With DFT-LDA, we obtain for a neutral tin vacancy defect (next to 3 C and 1 Si) in rhombohedral C1 Si7 Sn2 [R3m] (pure-element reservoirs, 40-atom supercell) (remark: doubtful: it includes the strain energy of another functional's geometry) a formation energy E_f of 3.9 eV.
Calculations on a neutral Ca vacancy (next to 3 Ca, 1 La and 12 Pt) in Ca3LaPt8 [P1] (36-atom cell, from the pure elements) with HSE (remark: doubtful: it includes the strain energy of another functional's geometry) yield a formation energy E_f of 2.1 eV.
Calculations on neutral interstitial niobium in tetragonal Ba1 Nb5 O8 [P4/m] (pure-element reservoirs, 28-atom supercell) with r2SCAN+D3(BJ)-ATM yield a formation energy E_f of 7.7 eV.
With MACE-MPA-0 (machine-learned potential), we obtain for a neutral Se vacancy (site 2 of 6) in a sheet of SnPt3S2Se6 (36-atom cell, from the pure elements) a formation energy E_f of 1.8 eV.
With r2SCAN-L, we obtain for neutral interstitial lanthanum in hexagonal Ba1 La1 Te2 [P6₃/mmc] (pure-element reservoirs, 32-atom supercell) (remark: doubtful: it includes the strain energy of another functional's geometry) a formation energy E_f of 3.2 eV.
With r²SCAN, we obtain for a neutral hafnium-on-vanadium antisite defect in rhombohedral Co1 Hf2 V3 [R3̄m] (pure-element reservoirs, 24-atom supercell) a formation energy E_f of 0.9 eV.
With SCAN+rVV10, we obtain for a neutral Al vacancy in RhPtAl2 [Cmmm] (32-atom cell, from the pure elements) (remark: doubtful: it includes the strain energy of another functional's geometry) a formation energy E_f of 2.5 eV.
With r²SCAN, we obtain for a neutral silicon-on-aluminum antisite defect in tetragonal Al1 Si1 Y1 [I4₁md] (pure-element reservoirs, 30-atom supercell) a formation energy E_f of 0.5 eV.
With r²SCAN, we obtain for a neutral zinc vacancy defect (next to 4 S) in rhombohedral Cd4 S4 Se3 Zn3 [R3m] (pure-element reservoirs, 42-atom supercell) a formation energy E_f of 4.4 eV.
Calculations on a neutral In interstitial in In2Al2P3As [Fmm2] (32-atom cell, from the pure elements) with HSE (remark: doubtful: it includes the strain energy of another functional's geometry) yield a formation energy E_f of 4.8 eV.
Calculations on a neutral arsenic vacancy defect (site 2 of 3) in monoclinic As5 Ga4 In2 Sb1 [C2] (pure-element reservoirs, 24-atom supercell) with r2SCAN+D3(BJ) (remark: doubtful: it includes the strain energy of another functional's geometry) yield a formation energy E_f of 3.0 eV.
With SevenNet-0 (machine-learned potential), we obtain for neutral hydrogen at an interstitial site in tetragonal As1 Rh2 Si1 Sr1 [I4mm] (pure-element reservoirs, 25-atom supercell) a formation energy E_f of 0.0 eV.